{"compound": "NbAlO4", "space_group": "Cmmm, #65", "system": "nitrogen incorporated on the oxygen sublattice (next to 1 Al and 2 Nb), 1 out of 16", "method": "SevenNet-0 (machine-learned potential)", "ΔE_sub [eV]": 4.44}
{"compound": "HgCdSTe", "space_group": "R3m, #160", "system": "silver incorporated on the cadmium sublattice, 1 out of 7", "method": "DFT (r2SCAN)", "ΔE_sub [eV]": 1.41}